First-principles data

Within r²SCAN+rVV10, an N atom (in C8H24N4Ta; bonded to 2 C and Ta, and to Zr of the surface; one of 2 alike) of the adsorbed product of the step O-H* + Ta(NMe2)5 → O-Ta(NMe2)4* + HNMe2 on hydroxylated m-ZrO$_2$(001) at a bridging OH coverage of 7.5 nm⁻² (θ = 0.93 nm⁻²) (remark: the product may have lower forms) is found to have a distance from N to its nearest bonded C neighbour of 1.46 Å, a maximum N–C bond length of 1.47 Å, a N–Ta bond length of 2.15 Å, a r(N_ads–Zr_surf) of 2.66 Å and a height relative to the topmost heavy atom of the surface before adsorption of 1.1 Å.